Compound  Functional  Remark  Result
the reaction Si(CH3)3(OH)* → Si(CH3)3* + OH* on Mo(110)  r2SCAN+rVV10//rev-vdW-DF2  the same calculation in rev-vdW-DF2 missed its lab check  forward barrier Ea,fwd, referenced to the adsorbed reactant 0.46 eV; energy of the activated complex relative to the reactant in the gas phase -0.70 eV
step with initial state cyclo[CCHCHCHCH]* and final state CHCHCHCCH* on Ru (10-11)  r2SCAN+rVV10//rev-vdW-DF2  the same calculation in rev-vdW-DF2 missed its lab check  forward barrier Ea,fwd, referenced to the adsorbed reactant 0.48 eV
surface reaction AlHCl2_ads → AlHCl_ads + Cl_ads on single-crystal Rh(111)  optB88-vdW//rev-vdW-DF2  the same calculation in rev-vdW-DF2 missed its lab check  forward barrier Ea,fwd, referenced to the adsorbed reactant 0.20 eV; energy of the activated complex relative to the reactant in the gas phase -2.59 eV